First-principles data

tetragonal iron diindium tetraselenide (FeIn2Se4) [I-4, tetragonal], point defect Cu_Fe, 1 out of 5 by AM05 (remark: doubtful: it includes the strain energy of another functional's geometry) => substitution energy -0.76 eV
hexagonal Au2Pd3Ca [P6/mmm, hexagonal], point defect La_Ca, 1 out of 6 by r2SCAN => substitution energy -1.18 eV
tetragonal BiYLa [I4/mmm, tetragonal], point defect Sr_La, 1 out of 10 by r2SCAN+SOC (remark: doubtful: it includes the strain energy of another functional's geometry) => substitution energy 0.64 eV
magnesium metasilicate post-perovskite [Cmcm, orthorhombic], point defect Ge_Mg, 1 out of 6 by PBEsol => substitution energy 4.71 eV
rhombohedral Tl2CoGeO6 [R3, rhombohedral], point defect Sn_Tl (site 2 of 2), 1 out of 8 by r2SCAN => substitution energy -2.15 eV
tetragonal CuPt2Mo4Nb [P-4m2, tetragonal], point defect Ag_Cu, 1 out of 4 by MACE-MPA-0 (machine-learned potential) => substitution energy 0.74 eV
rhombohedral Al9Y2Ca [R-3m, rhombohedral], point defect W_Ca, 1 out of 4 by r2SCAN+SOC (remark: doubtful: it includes the strain energy of another functional's geometry) => substitution energy 2.75 eV
trigonal barium zinc oxysulfide (BaZnOS) [P3m1, trigonal], point defect N_O, 1 out of 9 by SevenNet-l3i5 (machine-learned potential) => substitution energy 4.90 eV
ScInGaN3 [Cc], Cd substituting for Sc, 1 in 6 by SevenNet-0 (machine-learned potential) => substitution energy 4.82 eV
WMoSi2 [P4mm], Mn substituting for Mo, 1 in 8 by r2SCAN+rVV10 => substitution energy 0.88 eV
rhombohedral NiRu5 [R32, rhombohedral], point defect Cu_Ni, 1 out of 4 by HSE06 => substitution energy 0.39 eV
chalcopyrite lithium aluminum ditelluride, point defect Cd_Al, 1 out of 16 by r2SCAN => substitution energy 1.53 eV